| crystal | symmetry | case | theory | result | experiment |
|---|---|---|---|---|---|
| In<sub>4</sub>AlP<sub>3</sub>As<sub>2</sub> | #160 | - | r²SCAN | a-axis length 4.170 Å; unit cell dimension c 51.19 Å; density 4.712 g/cm³; average nearest-neighbor distance 2.520 Å | - |
| 4Hb-TaS<sub>2</sub> | - | - | rVV10 | minimum optical phonon frequency ω<sub>min</sub> at the Γ point (imaginary modes negative) 18.79 cm⁻¹ | - |
| Cs<sub>4</sub>SSe | #166 | - | RS-DDH | theoretical band-gap energy 3.59 eV | - |
| Cu<sub>2</sub>ZnSiS<sub>4</sub> | #31 | +0.75% uniaxial strain along [001] | evGW0@r2SCAN | theoretical smallest valence-to-conduction band gap at the same k-point 2.453 eV | unstrained Cu2ZnSiS4 (wurtz-stannite, Pmn21): smallest direct gap = 3.32 eV (300 K) |